* MgO₈S₂Sr in R3̄, ε_biax = -1.5% in the (0001) plane: HSE06+BSE lowest direct exciton binding energy 1.117 eV, first bright exciton energy E_X 7.142 eV, RI at 589 nm (incl. excitons) 1.699